| compound | method | remark | migration barrier (along [001]) [eV] | migration barrier (along [1-30]) [eV] | migration barrier in the easiest direction minus the bulk's [eV] | migration barrier in the easiest direction minus the bulk's, plus the segregation energy [eV] |
|---|---|---|---|---|---|---|
| diffusion of the Ni vacancy along the Σ5 (310)[001] symmetric tilt grain boundary in CsCl-type NiAl | RPBE | not checked against measurements | 1.11 | 2.06 | -1.27 | -1.32 |